TiB2 (titanium diboride) [P6/mmm, No. 191], cleavage along the (10-10) plane, AlB2-type structure, cut between atomic planes 0.87 Å apart, with B outermost on one side and Ti on the other / r2SCAN (remark: r2SCAN probably overstates the clean faces' magnetism) / traction (at a rigid opening of 1.05 Å) 48.8 GPa / traction (at a rigid opening of 1.4 Å) 30.8 GPa / traction (at a rigid opening of 1.9 Å) 19.4 GPa / traction (at a rigid opening of 2.6 Å) 11.1 GPa / traction (at a rigid opening of 3.6 Å) 4.18 GPa